Simulation summary

Crystal  System  Theory  Remark  Base-10 logarithm of the forward rate constant in s⁻¹ at 250 °C
amorphous Al2O3 with 7.2 OH per nm²  reaction C2H2N3* + H* → triazole at a full inhibitor layer of 1,2,4-triazole (bound by triazole + OH* → C2H2N3* + H2O; 2.7 per nm²), 1.11 nm² cell  transition-state theory on rev-vdW-DF2//r²SCAN+rVV10  r2SCAN+rVV10 missed its lab check on layers' densities and losses; one patch of a glass that a learned potential made; the slab has a lower form; with estimated vibrations  -7.4